Sr2PdIn2(010) surface in C2/m, No. 12, 8.8 Å thick film; LDA; work function φ: 2.72 eV
YCu2As2 in P-3m1; HSE; electronic density of states near the Fermi level (within about 0.4 eV): 0.353 states/eV per atom
MgHgSe2 in P21/m, Ag substituting for Hg, 1 in 8; r²SCAN; substitution energy E_sub: 0.74 eV
Cd5HgO6(010) surface in C2/m, No. 12, 15.0 Å thick film; optPBE-vdW; work function φ: 5.10 eV
AgInSe2O8 in C2/m, No. 12; HSE; formation energy from the elements: -0.83 eV/atom
B5PAs3Sb in R3m, (11-20) surface, 6.8 Å film; LDA; calculated bandgap energy: 0.47 eV
In12Ga3Si2N13 in C2, No. 5, dopants on mutually distant sites; SCAN0 (remark: doubtful: it includes the strain energy of another functional's geometry); E(pair) − E(isolated defects): -0.724 eV
IrAl3 in P63/mmc, No. 194; r2SCAN-L; electronic density of states near the Fermi level (within about 0.2 eV): 0.223 states/eV per atom
AgCuIn4 in Cccm, No. 66, neutral indium-on-silver antisite defect, supercell size: 36 atoms; HSE; electronic density of states near the Fermi level (within about 0.4 eV): 0.321 states/eV per atom
Tc2P3 in C2/m, No. 12, neutral carbon at an interstitial site, phosphorus-rich, 30 atoms/cell; HSE (remark: doubtful: it includes the strain energy of another functional's geometry); defect formation enthalpy ΔH_f: 3.20 eV
NbAuAl in P63/mmc, No. 194; MACE-MPA-0 (machine-learned potential); isotropic shear modulus μ (Hill approximation): 53.57 GPa; VRH Young's modulus: 143.5 GPa; C11: 214.4 GPa; C12: 121.7 GPa; C13: 114.2 GPa; C33: 210.6 GPa
Mg4PdZn2(0001) surface in R-3m, No. 166, 14.4 Å thick film; BEEF-vdW; electronic density of states near the Fermi level (within about 0.2 eV): 0.400 states/eV per atom
CaCu2Al(11-20) surface in R3m, No. 160, 10.4 Å thick film; SevenNet-0 (machine-learned potential); surface energy per unit area: 0.89 J/m2
HfTa2MoC4 in I-4m2, No. 119, neutral molybdenum vacancy, supercell size: 32 atoms; r2SCAN+SOC; electronic density of states near the Fermi level (within about 0.4 eV): 0.298 states/eV per atom
CuNi3Sn2Sb in Cm, No. 8; GGA-PBEsol; bulk modulus B_0: 119 GPa
BaIrNiAs2 in I-4m2, No. 119, neutral interstitial nickel, supercell size: 25 atoms; r²SCAN; electronic density of states near the Fermi level (within about 0.4 eV): 0.529 states/eV per atom
Sc4SnS3 in Cmmm; PET-MAD-S 1.6 (machine-learned potential); volume per atom: 19.5 Å³ per atom
CaAuZn3 in Cmcm, No. 63; SevenNet-0 (machine-learned potential); volume per atom: 19.7 Å³ per atom
vacancy-ordered double perovskite Rb2PdBr6(110) surface in Fm-3m, No. 225, 7.3 Å thick film; HISS; ionization potential (IP): 7.68 eV
ordered In0.5Al0.5Se(11-20) surface in R3m, No. 160, 9.3 Å thick film; HISS; ionization potential (IP): 5.35 eV
Mg4Ir2GeSi in P-6m2, As substituting for Ge, 1 in 4; optPBE-vdW; electronic density of states near the Fermi level (within about 0.4 eV): 0.253 states/eV per atom
Co2AgCu in P3m1, Mg substituting for Cu (next to 3 Ag and 9 Cu), 16.7% Mg; GGA-PBEsol; electronic density of states near the Fermi level (within about 0.4 eV): 0.791 states/eV per atom; spin polarization P close to the Fermi level: -54.92 %; M_tot per cell: 19.6 μB; maximum local spin moment: 1.746 μB
La2Rh4ZnGe3 in C222, No. 21, tin dopant on a germanium site (4-fold site), 1 in every 9 substituted; r²SCAN; substitution energy E_sub: 0.24 eV
CoNiAs(110) surface in F-43m, No. 216, 7.6 Å thick film; HSE03 (remark: doubtful: it includes the strain energy of another functional's geometry); surface energy per unit area: 1.42 J/m2
Bi2Si3O9 in P63/m, No. 176, tungsten dopant on a silicon site, 1 in every 6 substituted; r²SCAN (remark: doubtful: two programs disagree under PBEsol); maximum local spin moment: 0.928 μB
Zr3Mn3Ge2Si(10-10) surface in P-62m, No. 189, 22.7 Å thick film; HSE (remark: doubtful); work function φ: 3.51 eV
ordered Cd0.5Hg0.5S0.25Te0.75 in Pmm2, No. 25, selenium dopant on a tellurium site (site 1 of 3), 1 in every 12 substituted; r2SCAN+SOC (remark: doubtful: it includes the strain energy of another functional's geometry); substitution energy E_sub: -0.23 eV
Cd4ZnSe4S in P1; PBEsol+D3(BJ) (remark: doubtful: it includes the strain energy of another functional's geometry); formation energy from the elements: -0.51 eV/atom
CsSr2O6I in R3, No. 146; r²SCAN (remark: doubtful: two programs disagree under PBEsol); formation energy from the elements: -1.91 eV/atom
NbMoS3Se in Cm, No. 8; HSE12; maximum local spin moment: 0.410 μB
calcium titanate-type MgAl2O4, manganese dopant on a magnesium site, 1 in every 6 substituted; GGA-PBEsol; M_tot per cell: 5 μB; maximum local spin moment: 4.194 μB
SrAu5Ga(100) surface in I-4m2, No. 119, 10.7 Å thick film; TASK; work function φ: 4.33 eV